Computed values

amorphous HfO$_{2}$ bearing 6.7 fluorine atoms per square nanometer, surface Hf atom (bonded to 5 O and F, and to Cl of the adsorbate; 3.4 Å below the adsorbate-free surface's top heavy atom) beside reacted Si2Cl6 (split into Cl5FSi2 (with F from the slab, on Hf) and Cl (on Hf)), coverage 0.84 × 10¹⁴ cm⁻² by r²SCAN+rVV10 (remark: one small patch, and a learned potential made the glass; the surface is metastable, as it has a lower form; other products may be lower) -> shortest bond length Hf-O 1.95 Å, longest bond length Hf-O 2.42 Å, bond length Hf-F 2.09 Å, bond length Hf-Cl (to the adsorbate) 3.06 Å